When MnTiVO4 in Cm (-0.8% biaxial strain in the (010) plane) is calculated with r²SCAN, the net magnetization is 0.37 μ_B/atom. When antiperovskite Ba3SnO in Pm-3m (-1.5% biaxial strain in the (001) plane) is calculated with BLYP, the strain energy per atom is 3.663 meV/atom and the half-trace of the in-plane stress tensor (compression negative) is -1.095 GPa.